DFT results

compound & symmetry & case & method & remark & surface formation energy [J m-2] \\
\hline
monoclinic ZnAl$_6$Si$_2$ (110) & No. 12 & - & r²SCAN+rVV10 & - & 0.98 \\
trigonal Ca$_2$PtInGaAs$_3$ (01$\bar{1}$3) & No. 164 & - & r²SCAN+rVV10 & - & 0.95 \\
hexagonal YGaO$_3$ (11$\bar{2}$0) & No. 185 & - & r²SCAN & - & 0.89 \\
orthorhombic oxygen difluoride (010) & No. 41 & - & r²SCAN+rVV10 & - & 0.06 \\
hexagonal Nb$_4$As$_3$Se (0001) & No. 187 & - & PBEsol & - & 1.56 \\
orthorhombic Nb$_{19}$Ge$_5$ (012) & No. 47 & - & r²SCAN & - & 2.26 \\
SrIn2O4 & Fd-3m & (100) surface & r²SCAN & - & 0.91 \\
orthorhombic MgFe$_2$PdO$_6$ (011) & No. 33 & - & r²SCAN+U & - & 1.28 \\
hexagonal ZrTa$_4$N$_6$ (11$\bar{2}$3) & No. 182 & - & r²SCAN & - & 2.46 \\
cubic NiSn$_2$ (211) & No. 225 & spin polarisation off & r²SCAN & - & 0.79 \\
Ca2CrRe2O12 & P21 & (001) surface, no spin & r²SCAN & - & 0.33 \\
rhombohedral AgBiTi$_2$O$_6$ (01$\bar{1}$2) & No. 146 & - & r²SCAN+rVV10 & - & 1.16 \\
monoclinic zirconium titanate (11$\bar{1}$) & No. 13 & - & r²SCAN+rVV10 & - & 1.24 \\
rhombohedral Sc$_2$B$_2$O (01$\bar{1}$5) & No. 166 & - & r²SCAN & - & 1.81 \\
Zn3Ga9O16 & P-4m2 & (101) surface & r²SCAN & - & 0.87 \\
tetragonal BaSrHgSn (112) & No. 129 & - & r²SCAN & - & 0.55 \\
rhombohedral SrPt$_2$Al (10$\bar{1}$7) & No. 166 & - & PBEsol & - & 1.07 \\
cubic Zr$_3$NiAl$_2$N (110) & No. 227 & spin polarisation off & PBEsol & - & 2.22 \\
CuGe2 & Fm-3m & (100) surface & r²SCAN & - & 0.61 \\
hexagonal Sc$_2$Si$_2$Se (11$\bar{2}$4) & No. 187 & - & r²SCAN & - & 0.76 \\
hexagonal magnesium polonide (20$\bar{2}$1) & No. 186 & - & r²SCAN+rVV10 & perhaps lowered by a distortion & 0.46 \\
Sr2Cu3Zn8Al6 & R-3m & (10-11) surface & PBEsol & - & 1.07 \\
tetragonal KSr$_3$Ti$_2$Ta$_2$O$_{12}$ (100) & No. 123 & - & r²SCAN & - & 1.22 \\
cubic Ti$_6$PbTe (210) & No. 200 & - & r²SCAN+rVV10 & - & 1.75 \\